Computed values

rhombohedral Zr3Ge3N8 (R3), Hf substituting for Zr, 1 in 6 by PET-OMat-S (machine-learned potential) → substitution energy -0.20 eV